{"compound": "CoRhNiAg", "space_group": "Cmm2", "method": "PBEsol", "DOS within ~0.2 eV of EF [states/eV per atom]": 1.366, "mean magnitude of the group velocity on the Fermi surface [10⁵ m/s]": 2.367, "spin polarization near the Fermi level [%]": -56.93, "maximum site-projected spin moment [μ_B]": 1.870}
{"compound": "CdAg4As2", "space_group": "R-3m", "method": "PBEsol", "DOS within ~0.2 eV of EF [states/eV per atom]": 0.210}
{"compound": "W2NbSe6", "space_group": "Cm", "method": "mBEEF", "DOS within ~0.2 eV of EF [states/eV per atom]": 0.396}
{"compound": "KNp2Te6", "space_group": "Immm", "system": "+3% biaxial strain in the (001) plane, other dimensions held", "method": "vdW-DF2", "DOS within ~0.2 eV of EF [states/eV per atom]": 0.758, "spin polarization near the Fermi level [%]": 75.70}
{"compound": "Mo2Ir3Co3", "space_group": "Pm", "method": "MS2", "DOS within ~0.2 eV of EF [states/eV per atom]": 0.465, "spin polarization near the Fermi level [%]": 27.71, "maximum site-projected spin moment [μ_B]": 1.408}
{"compound": "La2W", "space_group": "I4/mmm", "method": "rMS-RPBEl", "DOS within ~0.2 eV of EF [states/eV per atom]": 1.207, "mean magnitude of the group velocity on the Fermi surface [10⁵ m/s]": 3.499}
{"compound": "NdIr2Cd", "space_group": "Pmma", "system": "at the lattice parameters of NdCo2Cd", "method": "WC", "DOS within ~0.2 eV of EF [states/eV per atom]": 5.697}
{"compound": "Cu2HfP2", "space_group": "P-3m1", "system": "(0001) biaxial strain, ε = -1.5%", "method": "PBEsol", "DOS within ~0.2 eV of EF [states/eV per atom]": 0.140, "strain energy per atom [meV per atom]": 5.958, "⟨σ∥⟩ (tension positive) [GPa]": -4.348}
{"compound": "Sc3AgZn2", "space_group": "P-3m1", "method": "LDA", "DOS within ~0.2 eV of EF [states/eV per atom]": 0.971}
{"compound": "Ti4VIn3", "space_group": "I4/mmm", "system": "uniaxial [100] strain of +3%", "method": "HSE06", "DOS within ~0.2 eV of EF [states/eV per atom]": 0.313, "strain energy per atom [meV per atom]": 5.001, "uniaxial normal stress (compression negative) [GPa]": 3.252}
{"compound": "VSi", "space_group": "Fm-3m", "method": "PBEsol", "DOS within ~0.2 eV of EF [states/eV per atom]": 0.980, "mean magnitude of the group velocity on the Fermi surface [10⁵ m/s]": 3.587, "relative energy E_rel (reference: P213 structure) [meV per atom]": 491.3}
{"compound": "Zr2Ta2C3", "space_group": "C2/m", "system": "P = 1.5 GPa", "method": "OFR2", "DOS within ~0.2 eV of EF [states/eV per atom]": 0.293}